First-principles data

We ran DFT (LDA) on TaSiAs (100) [P4/nmm] (5.3 Å thick film) and found that its DOS near E_F (about ±0.2 eV) is 0.883 states/eV per atom.